{"compound": "Ba₃In₂Pd", "space_group": "C2/c", "method": "DFT-r2SCAN", "modulus of rigidity (G) [GPa]": 9, "Young's modulus of elasticity [GPa]": 24}
{"compound": "AlCl₂I", "space_group": "C2/m", "system": "(111̄) surface plane", "method": "r²SCAN+rVV10", "specific surface energy [J/m^2]": 0.09}
{"compound": "BiMgF6", "space_group": "R-3", "method": "DFT-r2SCAN", "bulk modulus [GPa]": 22}
{"compound": "MgRhSn₂", "space_group": "P4₂/mnm", "method": "DFT-r2SCAN", "calculated energy gap [eV]": 0.00}
{"compound": "spinel CdS₄Y₂", "space_group": "Fd3̄m", "method": "r²SCAN with the gap of HSE06, with independent particles", "thin-film extinction coefficient (k) at λ = 532 nm": 0.04, "film RI at 532 nm": 2.50}
{"compound": "Rh₁₂Si₇Sr₂", "space_group": "P6̄", "system": "(112̄0) surface plane", "method": "DFT-r2SCAN", "specific surface energy [J/m^2]": 1.83}
{"compound": "Ga₄O₇Sr", "space_group": "C2/c", "system": "temperature: 300", "method": "DFT-PBEsol", "κL in the highest-conductivity direction (BTE, PBEsol, 300 K) [W/(m·K)]": 4.97, "average lattice thermal conductivity of the isotopically pure crystal at room temperature (BTE, PBEsol) [W/(m·K)]": 3.83, "four-phonon scattering fraction for heat-carrying phonons at room temperature (BTE, PBEsol) [%]": 15.3, "mean free path at which the normalised cumulative κph reaches 0.5 at room temperature in PBEsol BTE calculations [nm]": 27.9, "κL along a at room temperature (PBEsol, phonon BTE) [W/(m·K)]": 3.44, "b-axis lattice thermal conductivity κ_lat at room temperature (PBEsol, phonon BTE) [W/(m·K)]": 3.05}
{"compound": "Sc₃Se₂Te₂", "space_group": "C2/m", "method": "DFT-r2SCAN", "atomic volume [A^3/atom]": 25.5}
{"compound": "ilmenite-type magnesium metagermanate", "space_group": "R3̄", "method": "a thermal average over PBEsol's bands (fitted to HSE06's)", "hole conductivity effective mass (HSE06 bands) [m0]": 2.828}
{"compound": "Lu3Pt2Ga9", "space_group": "Imm2", "method": "DFT-r2SCAN", "modulus of rigidity (G) [GPa]": 33, "Young's modulus of elasticity [GPa]": 88}
{"compound": "AlAs₈In₇", "space_group": "F4̄3m", "system": "temperature: 900, bands: hse06, doping: 19", "method": "Boltzmann transport at a constant relaxation time (r²SCAN's bands fitted to HSE06's, with spin-orbit coupling)", "S (p = 10¹⁹ cm⁻³, T = 900 K, constant τ) [μV K⁻¹]": 429, "transport effective mass at a hole density of 10¹⁹ cm⁻³ and 900 K [m0]": 0.56, "p-type complexity factor Nv*K* at 900 K and p = 10¹⁹ cm⁻³": 2.3, "maximum p-type power factor at 900 K (τ = 10 fs) [μW/(cm K²)]": 45.0, "p-type PF_max (best axis, 900 K, τ = 10 fs) [μW/(cm K²)]": 45.0, "peak σS² along the most favourable axis relative to σS² along the least favourable axis at equal p-type doping (900 K)": 1.0}
{"compound": "GeO₃Si", "space_group": "R3̄", "method": "AMSET without the carriers' screening of phonons (r²SCAN's bands fitted to HSE06's, with spin-orbit coupling)", "relative contribution of polar optical phonons to hole scattering in the pure crystal at 900 K [%]": 95, "thermoelectric power factor (PF) anisotropy ratio, best/worst axis, with hole doping optimized for the best axis (AMSET, T = 900 K)": 1.4, "p-type PF_max (AMSET, best axis, 900 K) [μW/(cm K²)]": 3.5, "σ (p = 10¹⁹ cm⁻³, 900 K, AMSET) [S/cm]": 16, "hole mobility at p = 10¹⁹ cm⁻³ and 900 K (AMSET) [cm² V⁻¹ s⁻¹]": 10}